First-principles data

Compound  Space group  System  Method  Result
normal spinel Al₂MgO₄  -  Ti_Al  HSE  minimum Ti–O interatomic distance in charge state +1 1.94 angstrom; magnitude of the Ti displacement from its lattice site for defect charge +1 0.00 angstrom; minimum Ti–O interatomic distance in charge state 0 1.99 angstrom; magnitude of the Ti displacement from its lattice site for defect charge 0 0.00 angstrom; minimum Ti–O interatomic distance in charge state -1 2.11 angstrom; magnitude of the Ti displacement from its lattice site for defect charge -1 0.00 angstrom
ZrHfO₄  P1̄  Tiᵢ, chemically ordered alloy  DD-RSH-CAM  minimum Ti–O interatomic distance in charge state -1 2.03 angstrom